DFT results

Formula & Space group & Case & Theory & E$_{CBM}$ − E$_{VBM}$ of the bands used (HSE06+SOC) [eV] \\
\hline
orthorhombic ZnBe$_{4}$S$_{5}$ & Imm2 & temperature: 300, bands: hse06, carriers: holes, doping: 19 & r²SCAN's bands fitted to HSE06's (with spin-orbit coupling) & 3.87 \\
monoclinic ordered BaHg$_{0.5}$Cd$_{0.5}$Te$_{2}$ & P2$_{1}$/m & temperature: 300, bands: hse06, carriers: electrons, doping: 19 & r²SCAN's bands fitted to HSE06's (with spin-orbit coupling) & 1.52 \\
KGaSbH & Pmn21 & temperature: 300, bands: hse06, carriers: electrons, doping: 19 & r²SCAN's bands fitted to HSE06's (with spin-orbit coupling) & 1.53 \\
alpha-TeO2 & P41212 & temperature: 300, bands: hse06, carriers: holes, doping: 19 & r²SCAN's bands fitted to HSE06's (with spin-orbit coupling) & 4.06 \\
Li2Mg2Se3 & R-3m & temperature: 300, bands: hse06, carriers: holes, doping: 19 & r²SCAN's bands fitted to HSE06's (with spin-orbit coupling) & 3.55 \\
hexagonal SrAgSb & P6$_{3}$/mmc & temperature: 600, bands: hse06, carriers: electrons, doping: 19 & r²SCAN's bands fitted to HSE06's (with spin-orbit coupling) & 0.30 \\
rock-salt barium telluride & - & temperature: 300, bands: hse06, carriers: electrons, doping: 19 & r²SCAN's bands fitted to HSE06's (with spin-orbit coupling) & 2.01 \\
monoclinic Tl$_{3}$SCl & C2/m & - & r²SCAN's bands fitted to HSE06's (with spin-orbit coupling) & 0.62 \\
sulvanite-type copper vanadium selenide & - & - & r²SCAN's bands fitted to HSE06's (with spin-orbit coupling) & 1.69 \\
tetragonal LuAgCd$_{2}$Te$_{4}$ & I$\bar{4}$2m & temperature: 300, bands: hse06, carriers: electrons, doping: 19 & r²SCAN's bands fitted to HSE06's (with spin-orbit coupling) & 2.09 \\
orthorhombic CuBe$_{2}$BS$_{4}$ & Pmn2$_{1}$ & temperature: 300, bands: hse06, carriers: holes, doping: 19 & r²SCAN's bands fitted to HSE06's (with spin-orbit coupling) & 3.65 \\
pre-perovskite lead titanate & I4/m & temperature: 300, bands: hse06, carriers: holes, doping: 19 & r²SCAN's bands fitted to HSE06's (with spin-orbit coupling) & 3.55 \\
La2GeI2 & R-3m & temperature: 300, bands: hse06, carriers: holes, doping: 19 & r²SCAN's bands fitted to HSE06's (with spin-orbit coupling) & 0.61 \\
trigonal Y$_{2}$CBr$_{2}$ & P$\bar{3}$m1 & - & r²SCAN's bands fitted to HSE06's (with spin-orbit coupling) & 1.46 \\
orthorhombic CsCuO$_{2}$ & Cmcm & - & r²SCAN's bands fitted to HSE06's (with spin-orbit coupling) & 3.06 \\
monoclinic PdPt$_{2}$S$_{6}$ & P2$_{1}$/c & temperature: 300, bands: hse06, carriers: holes, doping: 19 & r²SCAN's bands fitted to HSE06's (with spin-orbit coupling) & 2.23 \\